First-principles data

Formula; System; Theory; Result
second transition state in the aqueous cleavage of the Ge-O bond of Ge(SiH3)3-OH (a cluster model of SiGe) by OH⁻; "3 further explicit waters, etchant at 1 mol/L, associative path; at this point: Ge-O breaks and H transfer"; B3LYP-D4/C-PCM; "r(Ge–O_leaving) 2.727 Å; magnitude of the imaginary frequency ν‡ 703 cm⁻¹"
second transition state in the aqueous cleavage of the Ge-O bond of GeF3-OSi(OH)3 (a cluster model of a silicate of Ge) by HF with H3O⁺; "3 further explicit waters, etchant at 1 mol/L, its parts already together, associative path; at this point: Ge-O forms"; B3LYP-D4/C-PCM; "r(Ge–O_leaving) 1.781 Å; magnitude of the imaginary frequency ν‡ 60 cm⁻¹; length of the partially formed Ge-O bond 3.063 Å; ∠(forming bond, bond to LG) 75 deg"
the first transition state in the aqueous cleavage of the Ge-O bond of Ge(OGeH3)(OH)2-OGeH3 (a cluster model of GeO2) by acid hydrolysis with H3O⁺; "3 further explicit waters, etchant at 1 mol/L, associative path; at this point: Ge-O forms and H transfer"; B3LYP-D4/C-PCM; "r(Ge–O_leaving) 1.858 Å; magnitude of the imaginary frequency ν‡ 506 cm⁻¹; length of the partially formed Ge-O bond 2.316 Å; ∠(forming bond, bond to LG) 174 deg"
second transition state in the aqueous cleavage of the Ge-O bond of Ge(GeH3)(OH)2-OGeH3 (a cluster model of germanium's native oxide) by acid hydrolysis with H3O⁺; "3 further explicit waters, etchant at 1 mol/L, associative path; at this point: Ge-O breaks and H transfer"; B3LYP-D4/C-PCM; "r(Ge–O_leaving) 2.320 Å; magnitude of the imaginary frequency ν‡ 507 cm⁻¹"
the second intermediate in the aqueous cleavage of the Ge-O bond of Ge(OH)-OGeOH (a cluster model of GeO) by F⁻; "3 further explicit waters, etchant at 1 mol/L, associative path; at this point: adduct"; B3LYP-D4/C-PCM; r(Ge–O_leaving) 1.887 Å